First-principles data

According to DFT (LDA), NaLiNb2O6 (space group R3) (+1.5% uniaxial strain along [0001]) has a hole mass (harmonic mean over directions) of 2.801 m_e.
At the optB88-vdW level, Li2ZnSnSe4 (space group I-4, no. 82) shows a hole mass (harmonic mean over directions) of 0.427 m_e.
At the DFT (LDA) level, Hf2SnGeO8 (space group Cmmm) shows a hole mass (harmonic mean over directions) of 1.724 m_e.
According to mBJ, anatase-type ZrO2 (space group I41/amd) has a hole mass (harmonic mean over directions) of 2.563 m_e.